Calculated properties

At the DFT-LDA level, a W_Hf center in Hf2ScB6 in #162 (on 1 of 12 sublattice sites) shows a density of states within about 0.4 eV of the Fermi level of 0.138 states/eV per atom.
According to DFT (PBEsol), a neutral Sr_i center in PbSr3Te4 in #123 (periodic cell with 32 atoms) has a calculated widest gap near the Fermi level of 0.662 eV and a calculated gap between filled and empty levels of 0.662 eV.
At the HISS+SOC level, Nb3TaTiC4 in #8 shows a density of states within about 0.4 eV of the Fermi level of 0.266 states/eV per atom.
At the DFT-LDA level, V2WNbS5Te3 in #6 shows a net moment of 0.00 μB/atom.
At the r2SCAN meta-GGA level, a N_O center in IrCs3O4 in #139 (on 1 of 16 sublattice sites) shows a substitution energy of 3.19 eV.
At the HSE06 hybrid DFT level, Ge2Si in #4 shows an energy of formation of 0.18 eV/atom.
At the r2SCAN+rVV10 level, Ca substituting for Mg (11-fold site) in Mg4Ag2Cu in R-3m (1 in 16) shows a density of states within about 0.4 eV of the Fermi level of 0.320 states/eV per atom.
According to HSE06 hybrid DFT, Y4K8Sb4Se15I in #8 has a calculated widest gap near the Fermi level of 1.844 eV and a calculated gap between filled and empty levels of 0.000 eV.